First-principles data

With HSEsol, we obtain for tetragonal Hf3ZrO8 (hafnium zirconium oxide) (P4/mmm) a theoretical band gap of 4.98 eV.